DFT results

formula; method; remark; distance from the Bi atom to its nearest neighbour, S (charge -1) [Å]; Bader charge of the Bi atom (charge -1) [e]; net spin moment (charge -2) [μB]; distance from the Bi atom to its nearest neighbour, S (charge -2) [Å]; Bader charge of the Bi atom (charge -2) [e]
Bi_Mo defect in a free-standing 2H-MoS2 monolayer; HSE06; such sites, shapes and spins missed their lab check; 2.63; 1.38; 1; 2.66; 1.36